DFT results

r²SCAN gives Al3S4 in Cmmm a density of electronic states g(E) within roughly 0.2 eV on either side of the Fermi level of 0.132 states/eV per atom, an isotropic shear modulus μ (Hill approximation) of 54.08 GPa, a polycrystalline Young's modulus (Hill) of 132.3 GPa, a ν<sub>H</sub> of 0.224, a speed of sound (longitudinal, polycrystalline) of 7.325 km s⁻¹ and a polycrystalline transverse sound velocity of 4.371 km s⁻¹.